## GdY₃(PO₄)₄ (Cm)
r2SCAN shifted to the HSE06 gap results
refractive index n (λ → ∞): 1.68
optical dielectric constant: 2.82
RI at 589 nm: 1.69
long-wavelength birefringence: 0.071
Δn(589 nm): 0.073
Abbe number Vd: 92